DFT results

wurtzite AlN, In(Al) center, charge state q = 0 by r²SCAN => d_In–N (3 nearest N) 2.09 Å, k_stretch(In–N) for the 3 nearest N atoms 10.8 eV/Å², 4th shortest In–N interatomic distance 2.11 Å, In–N stretching force constant for the 4th nearest N atom 9.1 eV/Å²
wurtzite GaN, In(Ga) center, charge state q = 0 by HSE => d_In–N (3 nearest N) 2.09 Å, k_stretch(In–N) for the 3 nearest N atoms 10.4 eV/Å², 4th shortest In–N interatomic distance 2.11 Å, In–N stretching force constant for the 4th nearest N atom 9.5 eV/Å²